DFT results

1. Fe1 Sb1 Zr1 (P6₃mc, hexagonal): DFT-PBEsol density of states within about 0.2 eV of the Fermi energy 0.718 states/eV per atom, spin polarization ratio near the Fermi energy -84.62 %, largest single-site spin moment (m_max) 1.039 μB